With B3PW91, we obtain for MgCd₂Zn₂O₅ (Cm, monoclinic) a calculated maximum gap around the Fermi energy of 2.220 eV and a calculated HOMO-LUMO gap of 2.220 eV.
Calculations on a sheet of zinc telluride (R3̄m, rhombohedral) (2-layer) with rSCAN yield an electron effective mass m* of 0.11 m_0.
Calculations on a (001)-oriented surface of LaNi₄In₆ (I4̄2m, tetragonal) (d_slab = 14.2 Å) with HISS yield a work function φ of 4.35 eV.
With optB88-vdW, we obtain for the (11-20) surface of LuTlPo2 (R-3m) (13.2 Å film) an electron affinity (EA) of 3.38 eV.
With HSE06, we obtain for LaCoC (P2₁/c, monoclinic) (remark: doubtful) a calculated Eg^dir of 0.505 eV.
Calculations on a (110)-oriented surface of ordered BeSe₀.₅Te₀.₅ (I4̄2d, tetragonal) (d_slab = 9.5 Å) with HSE03 yield a calculated energy band gap of 2.43 eV.
With PBEsol, we obtain for the (010) surface of AgTl3Te2 (P21/c) (11.1 Å film) an E_vac − E_VBM of 4.60 eV.
Calculations on NbVB (I4/mmm, tetragonal) with PBEsol yield a density of states within about 0.2 eV of the Fermi energy of 0.461 states/eV per atom, a GH of 136.2 GPa, an isotropic Young's modulus in the Voigt–Reuss–Hill (VRH) scheme of 345.8 GPa, a C11 of 374.1 GPa, a C12 of 257.9 GPa and a C13 of 110.6 GPa.